Pt3W (space group P6_3/mmc, no. 194), Ta atom occupying a W lattice site, 1-in-6 replacement | MS1 | electronic density of states near the Fermi level (within about 0.4 eV) 0.535 states/eV per atom
SrRh2SiGe (space group I4mm), neutral Si vacancy, 25-atom cell | AM05 | electronic density of states near the Fermi level (within about 0.4 eV) 0.405 states/eV per atom
AlRu2Si (space group P4/mmm, no. 123), Cu atom occupying a Ru lattice site, 1-in-16 replacement | HSEsol | electronic density of states near the Fermi level (within about 0.4 eV) 0.182 states/eV per atom
As4Y3Zr (space group Cmmm, no. 65), Ge atom occupying an As lattice site (next to 4 Y and 2 Zr), 1-in-16 replacement | DFT-r2SCAN | electronic density of states near the Fermi level (within about 0.4 eV) 0.215 states/eV per atom
Rh5SiTi2 (space group Pbam, no. 55) | rev-vdW-DF2 | electronic density of states near the Fermi level (within about 0.4 eV) 0.411 states/eV per atom
Zr3Pd2Zn7 (space group C2/m) | HISS | electronic density of states near the Fermi level (within about 0.4 eV) 0.650 states/eV per atom
AlMo6Pt (space group P-4m2, no. 115), neutral O in an interstitial position, periodic cell with 32 atoms | vdW-DF-C09 | electronic density of states near the Fermi level (within about 0.4 eV) 0.662 states/eV per atom
Al3Zr2 (space group Fdd2, no. 43), Sn atom occupying an Al lattice site (10-fold site), 1-in-18 replacement | DFT-HSE06 | electronic density of states near the Fermi level (within about 0.4 eV) 0.377 states/eV per atom